DFT results

## elementary step CH₂CHCHCHO* + * → CH₂CHCHCO* + H* on Rh(111)
rev-vdW-DF2 results
remark: not checked against measurements
reaction energy at infinite separation of the adsorbed species: -0.32 eV

## reaction Co(Cp)* → Co(cyclo[CCHCHCHCH])* + H* on Si-terminated CoSi2(111)
r2SCAN+rVV10//rev-vdW-DF2 results
remark: this method puts whole depositions too far uphill
reaction energy at infinite separation of the adsorbed species: 0.41 eV